Calculated properties

| compound | symmetry | case | functional | remark | result |
|---|---|---|---|---|---|
| silicon (100)-(2×1) with each dimer atom bonded to one hydrogen, after 6.8 per nm² of the hydrogen is replaced by chlorine | - | one impact of a neutral 25 eV Ar atom, along the normal, straight-in line passing 1.95 Å from Cl (z = +1.9 Å) and 1.23 Å from Si (z = −2.5 Å), z from the top, slab at 0 K, when the projectile feels its largest force | HSE06 on r2SCAN geometries | not checked against measurements; one trajectory, not a mean | potential energy referenced to the undisturbed surface and a distant projectile 14.17 eV |
| 4H-SiC | P63mc | nitrogen–sulfur complex (N_C–S_C), 4H polytype, charge 0, spin 1/2, on the hexagonal site of C and the quasi-cubic site of C, about Cs symmetry, nucleus: N with 4 Si at 1.82 to 2.03 Å, part of the defect, 5.2 Å from the atom with the most spin | hybrid DFT (HSE06) | probably depends on the cell's size | ¹⁴N Fermi contact hyperfine constant 0.49 MHz; ¹⁴N dipolar HFCC A_dip (A∥ = A_iso + 2A_dip) 0.18 MHz; CQ(¹⁴N) -0.87 MHz; asymmetry parameter η 0.45; net unpaired spin inside the atomic Voronoi polyhedron 0.003 electrons; p-orbital spin population in the atom's PAW sphere 0.002 electrons |
| a-InGaZnO4 at a low density of 4.75 g/cm³ | - | O atom (neighbours Zn at 1.89 Å (which has 4 O), Zn at 1.92 Å (4 O), In at 2.03 Å (6 O)), defect-free, melt-quenched sample 7, broadened by 1 eV, energy scale aligned to the experimental peak of ZnO | LAK with a full core hole on r2SCAN geometries | such values missed their lab check; a learned potential made the glass | oxygen K-edge XAS onset (0.25 Mb cross-section threshold) 531.36 eV; center of mass of the O K-edge XAS spectrum between 528 and 548 eV 538.44 eV; photon energy of the 1st of 2 absorption maxima at the oxygen K edge 535.2 eV; O K-edge XAS peak position (peak 2 of 2) 546.0 eV |
| gas-phase ligand exchange between TaHCl4 and SiH4 to form TaH2Cl3 and SiH3Cl | - | - | ωB97X-D3(BJ) | - | length of the reacting Ta–Cl bond in the first reactant 2.27 Å; Ta-Cl Mayer BO (reacting bond, reactant 1) 1.20; Ta partial charge in the first reactant (Hirshfeld scheme) 0.58 e; R_Si–H (reacting bond in reactant 2) 1.48 Å; second-reactant Mayer bond order for the Si–H bond that undergoes reaction 0.96; charge on the silicon centre in the second reactant by Hirshfeld partitioning 0.29 e |
| hexagonal GaN | - | boron–gallium complex (B_Ga–Ga_i), charge 0, Cs symmetry, local vibrational mode: the highest of 4, mainly a stretch of N-B | DFT (r2SCAN) | - | proportion of the vibrational mode's kinetic energy localised on the boron of the defect 0.58; fraction of the mode's kinetic energy on one N atom 1.32 Å from the defect B atom 0.42; inclination to the c axis of the motion of the boron atom in the defect 45 ° |
| the reaction Ru(EtCp)2* → Ru(cyclo[C(CHCH3)CHCHCHCH])(EtCp)* + H* on Al-terminated RuAl(100) precovered with 13.6 H per nm² | - | 1.61 nm² cell | harmonic transition-state theory on optB88-vdW//rev-vdW-DF2 | the same calculation in rev-vdW-DF2 missed its lab check on clean surfaces' barriers; may be too fast, as any rise to the separated fragments isn't counted | log10 of the forward rate coefficient in s⁻¹ at 200 °C 2.9; log10 of the forward rate coefficient in s⁻¹ at 300 °C 4.6; log10 of the forward rate coefficient in s⁻¹ at 400 °C 5.8 |
| w-AlN | - | potassium at the aluminum position, charge +1, spin 3/2, about C3v symmetry, nucleus: K with 5 N at 2.33 to 2.92 Å, part of the defect, 2.33 Å from the atom with the most spin | hybrid DFT (HSE06) | a state with opposed spins is lower; the ground state is unsure | CQ(³⁹K) -6.63 MHz; asymmetry parameter η 0.00; net unpaired spin inside the atomic Voronoi polyhedron 0.133 electrons; s-projected spin magnetization within the atom's PAW sphere 0.008 electrons; p-orbital spin population in the atom's PAW sphere 0.053 electrons; integrated d spin density inside the atomic PAW sphere 0.034 electrons |
| HfZrO4 | Pc | gallium–vacancy complex (Ga_Hf–Va_O), polar orthorhombic phase, Hf and Zr in alternate (001) planes, charge -2, spin 1/2, on the O site with 2 Hf and 1 Zr at a mean 2.11 Å, about C1 symmetry, nucleus: Zr with 7 O at 2.05 to 2.30 Å, with the most spin | PBEsol on HSE06 geometries | hardly checked against measurements for such a metal; much of the isotropic part may be the PAW potential's error; the isotropic part is numerically unsure by about 3 MHz; the orbital term is left out, and may be large; the isotropic part lacks core polarization | isotropic hyperfine parameter a for zirconium-91 26.9 MHz |
| CH3CCHCCH3 adsorbate on Ni2Al3(10-11), Al-terminated | - | - | rev-vdW-DF2 | - | shortest C-Al distance (adsorbate C, surface Al) 2.04 Å; largest C-C bond length inside the adsorbate 1.53 Å |
| Ca/Zr co-substituted AlN in the layered hexagonal phase, kept flat, with cation-site fractions of 16.7% and 16.7%, respectively | - | -1% biaxial strain relative to the wurtzite phase's (0001) plane, one Al32Ca8Zr8N48 SQS cell | DFT (r2SCAN) | not checked against measurements | energy relative to the wz film 371.6 meV per formula unit |
| adsorbate-free Ni(111) surface | - | ordered monolayer of the phosphonic acid C11H25O4P (R-PO(OH)2 → RPO3H* + ½ H2, R = 11-hydroxyundecyl), Γ = 3.85 molecules nm⁻², 1/cell | rev-vdW-DF2 | not checked against measurements; uncertain by about 0.2 μB | ΔM_spin of the FM slab upon adsorption 0.2 μB per molecule |
| amorphous Ga-Zn-O with Ga:Zn = 1:2 | - | Zn atom (bonded to 4 O at 1.89 to 2.13 Å), undefected host, quenched structure no. 5 | HSE06 on r2SCAN geometries | such values missed their lab check; a learned potential made the glass | C_Q(⁶⁷Zn) -25.4 MHz |
| product complex of the gas-phase protolysis Rh(EtCp)(CO)2 + CH3CH2OH → Rh(CH3CH2O)(CO)2 + EtCpH | - | singlet; EtCpH: 1-ethylcyclopentadiene | PW6B95-D3(BJ)//ωB97X-D3(BJ) | not checked against measurements | relative enthalpy at 298 K (vs. separated reactants) 78.1 kJ mol⁻¹ |
| cleavage of Ge–O in Ge(GeH3)2(OH)–OGeH3 by HF (aq.), native Ge oxide cluster model | - | with 3 extra explicit water molecules and 1 M etchant, via an associative route | ωB97M-V/SMD//B3LYP-D4 | this method missed its lab check | largest free energy barrier at 25 °C measured from the reactants or any preceding minimum 50.2 kJ mol⁻¹; log10 of the per-bond transition state theory rate in s⁻¹ at 25 °C in 1 M etchant 4.0; common logarithm of the per-bond second-order rate constant k2 in L mol⁻¹ s⁻¹ (Eyring theory, 25 °C, infinite dilution) 4.0 |
| α-cristobalite SiO2(101) slab bearing 4.9 single silanols (≡Si-OH) per square nanometer of surface | - | band of the Si-O stretch of OH bonded to Hf and Si (one mode per cell) at the reacting site after the step O-H* + Hf(NEtMe)4 → O-Hf(NEtMe)3* + HNEtMe, in-plane cell area of 1.6 nm² | rev-vdW-DF2 | such values missed their lab check in r2SCAN+rVV10; the product may have lower forms | harmonic vibrational frequency 841 1/cm |
| gaseous GaMe(NHMe) | - | name: methyl(methylamido)gallium | binary-encounter-Bethe (BEB) theory on G0W0 levels//ωB97X-D3(BJ) | this method missed its lab check | maximum total electron-impact ionization cross section 12.6 Å² |
| aqueous reaction Al(OH)2(H2O)-OSi(OH)3 + HF (Al–O cleavage, Al silicate cluster model) | - | 3 extra explicit H2O, [etchant] = 1 M, incoming ligand coordinates to the metal first | PBE0-D3(BJ)/SMD//B3LYP-D4 | this method missed its lab check; the change with temperature is unreliable; the metal has fewer neighbors than in many solids, so may react far more easily than its film; the metal may hold too few waters; ωB97M-V's barriers on metals are below measured ones; forms with a further bridge, which can be much lower, were left out | log10 of the per-bond transition state theory rate in s⁻¹ at 80 °C in 1 M etchant 6.5 |
| gas-phase dissociation CoCp(PF3) → Co(PF3) + Cp | - | - | B2GP-PLYP-D3(BJ)//ωB97X-D3(BJ) | not checked against measurements | D_0 3.50 eV |
| beta-Ga2O3 | C2/m | nitrogen–silicon complex (N_O–Si_Ga), charge 0, at a 4-fold site of O and a 4-fold site of Ga, Cs symmetry, local vibrational mode: the 3rd highest of 4 | RPBE at r2SCAN's lattice | its lab check passed, but had no case like this; may lie within the host's longitudinal optical band | harmonic frequency 821 1/cm |
| a single Hf adatom at a B step (with a triangular microfacet) of Ti(0001) | - | - | DFT-PBEsol | the adatom is metastable, as it's lower once it enters or rearranges the surface | energy change on moving from the terrace to the foot of the step -1.011 eV |
| amorphous Ga-Zn-O with Ga:Zn = 5:1 | - | O atom (neighbours Ga at 1.89 Å (which has 4 O), Ga at 1.94 Å (4 O), Zn at 2.01 Å (4 O); 2.6 Å from the defect) at an O vacancy with one H 2.3 Å away (charge 0; as H on metal; the missing O was bonded to 3 Ga; the metals nearest to the vacant site are Ga at 1.6 Å, Ga at 1.7 Å, Ga at 1.9 Å, Zn at 3.2 Å and Ga at 3.3 Å) | DFT (r2SCAN) | not checked against measurements; a learned potential made the glass; this form is never the stable one in HSE06 | ¹⁷O isotropic hyperfine coupling constant -195 MHz; smallest-magnitude principal value of the ¹⁷O hyperfine tensor -177 MHz; ¹⁷O hyperfine tensor eigenvalue of second-largest magnitude -178 MHz; ¹⁷O HFC tensor principal value of greatest magnitude -228 MHz |
| MgO(100), initially bare, with O swapped for 2 F at 0.7 nm⁻² | - | recoil ejection of MgF2 from the surface, outward-normal kick to the whole MgF2 group incl. shared ligands, 4 Mg-O and 5 F-Mg bonds to the surface, Mg 1.41 Å below the highest atom, 1.41 nm² cell, 0 K, one trajectory, 11.7 eV recoil | r2SCAN molecular dynamics | - | normal kinetic energy of MgF2 at 110.67 fs 0.62 eV |
| the gas-phase protolysis MoOClI3 + HI → MoOI4 + HCl | - | - | transition-state theory with Eckart tunneling on r2SCAN-D4//ωB97X-D3(BJ) | the same calculation in ωB97M-V missed its lab check on rates; part of the path wasn't followed, so the barrier may be higher | log10 of the high-pressure-limit rate constant (cm³ molecule⁻¹ s⁻¹) at 100 °C -18.8; log10 of the high-pressure-limit rate constant (cm³ molecule⁻¹ s⁻¹) at 200 °C -17.8; log10 of the high-pressure-limit rate constant (cm³ molecule⁻¹ s⁻¹) at 300 °C -17.2; log10 of the high-pressure-limit rate constant (cm³ molecule⁻¹ s⁻¹) at 400 °C -16.7 |
| isolated Na adatom on Ru(0001) | - | - | DFT-PBEsol | the same calculation in r2SCAN+rVV10 missed its lab check on barriers | hopping barrier along the easiest diffusion direction 0.011 eV |
| galena (PbS) | Fm-3m | silicon at the lead position | r2SCAN+rVV10 with HSE06 band edges + a hydrogenic model with r2SCAN's band mass | spin-orbit coupling matters here, and is left out; this method missed its lab check | trap level Et − Ev (2+/+) 0.80 eV; trap depth Ec − Et (2+/+) 0.00 eV; trap level Et − Ev (+/0) 0.80 eV; trap depth Ec − Et (+/0) 0.00 eV |
| amorphous In-Ga oxide (In:Ga = 3:1) | - | In atom (neighbours O at 2.09, 2.09, 2.16, 2.20, 2.33 and 2.43 Å; nearest metal Ga at 3.33 Å), defect-free, quenched sample 7 | LAK ΔSCF on r2SCAN geometries | not checked against measurements; a learned potential made the glass | EB(In 3d) − ⟨EB(In 3d, defect-free film)⟩ -0.10 eV |
| adsorbate-free Ir(111) surface | - | ordered monolayer of the carboxylic acid C13H10O2 (R-COOH → RCOO* + ½ H2, R = biphenyl-4-yl), Γ = 4.49 molecules nm⁻², 2/cell | rev-vdW-DF2 | not checked against measurements; a thicker slab probably binds a little more strongly | average reaction energy per adsorbate (uncoated surface and gas as reference, negative = favourable) -1.41 eV; grafting energy per unit area from the vapour onto the ungrafted surface (negative = favourable) -6.3 eV/nm² |
| BP | F-43m | cleavage on the (110) plane, cut between atomic planes 1.60 Å apart, with B and P outermost on both sides | DFT (r2SCAN) | on a k-mesh that may miss the band edges | calculated band-gap energy at an unrelaxed cleavage opening of 0.15 Å 1.39 eV; calculated band-gap energy at an unrelaxed cleavage opening of 0.3 Å 1.33 eV; calculated band-gap energy at an unrelaxed cleavage opening of 0.45 Å 1.21 eV; calculated band-gap energy at an unrelaxed cleavage opening of 0.6 Å 1.00 eV; calculated band-gap energy at an unrelaxed cleavage opening of 0.8 Å 0.71 eV; calculated band-gap energy at an unrelaxed cleavage opening of 1.05 Å 0.44 eV |
| wurtzite ZnO with Na on 25% of the cation sites and In on 25% of the cation sites | - | stress-free, one quasi-random Zn24Na12In12O48 cell, uniform polarization reversal through the layered hexagonal structure | r2SCAN+rVV10 | this method missed its lab check; real films switch at far lower fields | intrinsic coercive field from the maximum slope of the switching path, forward 3.0 MV/cm; intrinsic coercive field from max. dE/dP along the path, backward switching 4.9 MV/cm |
| CHNH2(ads) → CNH2(ads) + H(ads) on Al/Cu-terminated θ-CuAl2(101) | - | - | r2SCAN+rVV10//rev-vdW-DF2 | not checked against measurements | reaction energy for separately adsorbed reactants and products 0.38 eV |
| Rh at the Cu(111)/bcc Ta(110) coincidence interface | - | solute coverage 1 atom per 0.78 nm², 14:10 coincidence cell, 10.2° rotation, Ta strained 3.1% and -2.7% | DFT (r2SCAN) | this method missed its lab check; an idealized interface, with no sites tried inside the Ta; the conductor would break within itself first | Rice-Wang ΔW_sep per solute, solute retained on the cleaved Cu surface (< 0 embrittling) 0.96 eV; change in ideal work of separation per area, solute remaining on the Cu surface 0.20 J/m2 |
| polar o-phase (Pca21) Hf0.5Zr0.5O2 (010) film with 6 layers of metal ions and vacuum on both sides | - | polar axis c, Hf and Zr in alternate planes, 2×1 cell, bare, doped with 1 Sr for Hf and 1 O vacancy per 53 Å² cell, dopants in the outermost cation layer | one-shot HSE06 on r2SCAN+rVV10 orbitals and geometries | not checked against measurements; the k-mesh can miss a band edge | IE (dopant-side face) 7.34 eV; IE (face away from the dopants) 8.85 eV; depth of the conduction band minimum below the vacuum level of the face near the dopants 2.11 eV; electron affinity of the far surface 3.62 eV; calculated band gap (counting any surface states) 5.23 eV |